rev-vdW-DF2//r2SCAN+rVV10 run on H-covered 4H-SiC(0001), reaction SiH2Cl2(g) + H* → SiH2Cl* + HCl(g) (exchange with a surface group; the two bonds swap partners) at a surface Si atom, 0.98 nm² cell (remark: not checked against measurements) finished: E_a from the adsorbed state = 2.87 eV, transition-state energy relative to the separated reactants = 2.67 eV, reverse reaction barrier relative to the adsorbed product state = 1.84 eV, overall barrier height, largest energy difference between any state and a later, higher one, counting desorption = 2.87 eV
DFT (r2SCAN) run on amorphous InGaZnO4 (cooled at 270 K/ps), O atom (bonded to 1 In, 1 Ga and 1 Zn; 3.72 Å from the defect) at interstitial H (charge -1; as a hydroxyl; nearest metals Zn at 2.4 Å, Zn at 2.5 Å, In at 2.7 Å, In at 2.8 Å and Ga at 3.2 Å) (remark: not checked against measurements; a learned potential made the glass; metals trap two of the electrons, and in HSE06 such forms are almost never as stable as charge +1; without the cell's charged background, about 0.2 eV higher per unit of positive charge; with the core hole its sign may differ) finished: initial-state ΔBE(O 1s) vs. the O mean in the defect-free film = 0.06 eV, initial-state ΔBE(O 1s) vs. the same atom without the defect = 0.12 eV
ωB97M-V/SMD//B3LYP-D4 run on Sc-N bond breaking by HCl(aq) in ScN modeled as a Sc(OH)₂(H₂O)-NHSc(OH)₂(H₂O) cluster, route starting with metal binding of the new group, in 1 M pre-associated etchant with 3 extra explicit solvent waters (remark: this method missed its lab check; the change with temperature is unreliable; the metal has fewer neighbors than in many solids, so may react far more easily than its film; the metal may hold too few waters; ωB97M-V's barriers on metals are below measured ones; forms with a further bridge, which can be much lower, were left out) finished: activation free energy at 80 °C (largest rise from the reactants or any earlier minimum) = 68.3 kJ mol⁻¹, log10 of the reaction rate per bond in 1/s from the Eyring equation at 80 °C with the preassociated etchant complex at 1 M = 2.8
vdW-DF2 run on BCl3 adsorbed on bare Ru(0001), coverage 0.99 per nm², intact (remark: the same calculation in r2SCAN+rVV10 missed its lab check; at best metastable, as a reacted form is lower in r2SCAN+rVV10) finished: E_slab+ads − E_slab − E_ads,free = -0.63 eV
ωB97M-V/SMD//B3LYP-D4 run on first transition state in the aqueous cleavage of the Ge-O bond of Ge(OH)3-OSiH3 (a cluster model of SiGe's oxide) by acid hydrolysis with H3O⁺, 3 further explicit waters, etchant at 1 mol/L, associative path; at this point: Ge-O forms finished: Wiberg index of the scissile Ge–O bond to the leaving group = 0.69, net atomic charge of the germanium centre from intrinsic atomic orbitals = 1.77 e, IAO charge q(O) of the leaving atom = -0.96 e, Wiberg bond order (WBO) of the forming germanium–oxygen bond = 0.14
HSE06 on r2SCAN geometries run on non-crystalline Ga₂O₃, O atom (bonded to 3 Ga; 3.53 Å from the defect) at interstitial H (charge +1; as a hydroxyl; nearest metals Ga at 2.5 Å, Ga at 2.6 Å, Ga at 2.9 Å, Ga at 3.0 Å and Ga at 3.3 Å) (remark: such values missed their lab check; a learned potential made the glass) finished: nuclear quadrupole coupling constant C_Q of ¹⁷O = 6.29 MHz
r2SCAN ΔSCF on r2SCAN+rVV10 geometries run on amorphous Al2O3 with 7.2 F per nm², surface O atom (bonded to Al, and to Ta of the adsorbate; 0.5 Å above the adsorbate-free surface's top heavy atom) beside intact adsorbed TaCl5, coverage 0.90 per nm² (remark: its lab check passed, but had no case like this; one small patch, and a learned potential made the glass; the surface is metastable, as it has a lower form; a bond of the surface opens) finished: BE(O 1s) relative to E_vac of the surface prior to adsorption (single-line experimental calibration) = 537.40 eV, O 1s relative binding energy (substrate line set to zero) = -0.32 eV, O 1s CLS in the initial-state approximation, relative to the substrate peak = 0.20 eV, screening component of the substrate-referenced oxygen 1s binding-energy shift = -0.52 eV
DFT (r2SCAN) run on a Ga dangling bond (backed by two As and one O) near the interface of Al2O3 on Ga-terminated GaAs(001), 0.8 Å into the GaAs from interface 1, the upper cation-terminated (001) face of GaAs against Al2O3, total charge 0, reaction: Ga• + HF → Ga-F + H (remark: one path at one site in one model; the released atom ends up bonded, not free; the start is hardly a minimum; only H's modes are counted, with one too many at the saddle; not checked against measurements) finished: ZPE correction to E_a,fwd with ordinary hydrogen (protium) = -0.020 eV, ZPE correction to the forward barrier (D) = -0.014 eV, ΔE_ZPE,rev (H) = -0.068 eV, zero-point contribution to the barrier of the back reaction with deuterium = -0.048 eV, reaction-energy shift from zero-point motion for ¹H = 0.048 eV, change in reaction energy due to zero-point energy, deuterated = 0.034 eV